DFT results

Task: estimate the DFT (r2SCAN) result for MgAg2SiSe4 (space group I-42m) (-1.5% uniaxial strain along [001]).
Answer: computed smallest direct gap 1.289 eV

Task: estimate the hybrid DFT (HSE06) result for In<sub>2</sub>AlGaSe<sub>6</sub> (space group P1) (at p = 4 GPa).
Answer: computed smallest direct gap 1.995 eV

Q: What does rev-vdW-DF2 give for NaTlO (space group R-3m)?
A: The computed smallest direct gap is 1.374 eV.

Task: estimate the DFT (r2SCAN) result for Cd3HgSTe3 (space group R3m).
Answer: computed smallest direct gap 0.218 eV

Task: estimate the B3LYP result for ordered Sc<sub>0.75</sub>Al<sub>0.25</sub>N (space group Pm-3m) (under uniaxial strain of -2.25% in the [001] direction, other dimensions fixed).
Answer: computed smallest direct gap 1.794 eV

Task: estimate the TASK result for MgHfO3 (space group R-3).
Answer: computed smallest direct gap 6.599 eV

Task: estimate the hybrid DFT (HSE06) result for rucklidgeite (PbBi<sub>2</sub>Te<sub>4</sub>).
Answer: computed smallest direct gap 0.987 eV

Task: estimate the hybrid DFT (HSE06) result for Ruddlesden-Popper barium orthostannate (+3% uniaxial deformation along [100]).
Answer: computed smallest direct gap 4.600 eV

Task: estimate the DFT (r2SCAN) result for CaMgSe2 (space group P4/mmm) (-0.5% biaxial strain in the (100) plane).
Answer: computed smallest direct gap 2.101 eV

Task: estimate the r²SCAN+D3(BJ) result for HfSnS3Se (space group Cm).
Answer: computed smallest direct gap 1.596 eV

Q: What does hybrid DFT (HSE06) give for Ba<sub>2</sub>CdB<sub>2</sub>O<sub>6</sub> (space group C2/m) (+3% uniaxial deformation along [010])?
A: The computed smallest direct gap is 5.077 eV.

Task: estimate the hybrid DFT (HSE06) result for Al<sub>2</sub>Se<sub>2</sub>Te (space group I4<sub>1</sub>md).
Answer: computed smallest direct gap 3.479 eV and hole mass (harmonic mean over directions) 1.527 m_e

Task: estimate the r²SCAN0 result for barium hexafluoronickelate(IV) (space group R-3m) (+2% uniaxial deformation along [1-100]).
Answer: computed smallest direct gap 4.936 eV

Q: What does HSEsol give for 3C-silicon carbide (space group F-43m) (+1.5% biaxial strain in (110), no Poisson relaxation)?
A: The computed smallest direct gap is 5.491 eV.
As measured, unstrained SiC (3C, F-43m) has a smallest direct gap of 6.0 eV (298 K).

Task: estimate the DD-r²SCANH result for ordered In<sub>0.25</sub>Al<sub>0.75</sub>N (space group R3m).
Answer: computed smallest direct gap 3.018 eV

Q: What does r²SCAN0 give for Pb4STe3 (space group C2/m) (-0.75% uniaxial strain along [010])?
A: The computed smallest direct gap is 1.913 eV.